compound, symmetry, system, method, total spin population on the Mg atoms [electrons], total spin population on the O atoms [electrons], total spin population on the Rh atoms [electrons]
MgO, Fm-3m, "Rh on Mg's site, charge +2, spin 1/2, about D4h symmetry", DD-PBE0 on HSE06 geometries, 0.00, 0.23, 0.76